{"compound": "Ga2ZnGeAs4", "space_group": "I-42m, no. 121", "method": "DFT (r2SCAN)", "formation energy from the elements [eV atom⁻¹]": -0.34}